Ra2H2Po (I4/mmm) by r2SCAN+rVV10 -> mean Bader basin volume (Ra) 32.8 Å³, mean Bader basin volume (H) 14.3 Å³, mean Bader basin volume (Po) 55.5 Å³
AgCuHgSnSe4 (I-4) by r2SCAN+rVV10 -> mean Bader basin volume (Ag) 23.3 Å³, mean Bader basin volume (Cu) 15.5 Å³, mean Bader basin volume (Hg) 26.6 Å³, mean Bader basin volume (Sn) 22.2 Å³, mean Bader basin volume (Se) 29.9 Å³
CsRb<sub>2</sub>FeCl<sub>5</sub> (#140) by r2SCAN+U+rVV10 -> mean Bader basin volume (Cs) 37.7 Å³, mean Bader basin volume (Rb) 26.8 Å³, mean Bader basin volume (Fe) 13.5 Å³, mean Bader basin volume (Cl) 34.3 Å³
Cs<sub>3</sub>RbCo<sub>2</sub>Cl<sub>8</sub> (#164) by r2SCAN+U+rVV10 -> mean Bader basin volume (Cs) 41.7 Å³, mean Bader basin volume (Rb) 25.0 Å³, mean Bader basin volume (Co) 12.9 Å³, mean Bader basin volume (Cl) 37.1 Å³